Computed values

crystal & case & theory & remark & Ru 3d5/2 BE (vs. E$_{F}$, one-point calibration to experiment) [eV] & XPS chemical shift of Ru 3d5/2 from the substrate component [eV] \\
\hline
Ru(0001) with one hcp-bound O atom per four top-layer Ru atoms (2×2 periodicity) & surface Ru atom (bonded to H, O and 9 Ru; 1.1 Å below the adsorbate-free surface's top heavy atom; one of 3 alike) beside reacted SiH(NMe2)3 (split into C6H18N3Si (on O) and H (on Ru)), adsorbed at a surface density of 0.99 × 10¹⁴ per cm² & RPBE ΔSCF on r²SCAN+rVV10 geometries & its lab check passed, but had no case like this; other products may be lower & 280.04 & 0.04 \\